DFT results

crystal & method & remark & thermodynamic threshold energy at 0 K [eV] \\
\hline
the gas-phase ion-pair formation e⁻ + Zr(NCO)(OMe)3 → Zr(OMe)3⁺ + NCO⁻ + e⁻ & ωB97M-V//ωB97X-D3(BJ) & not checked against measurements & 7.62 \\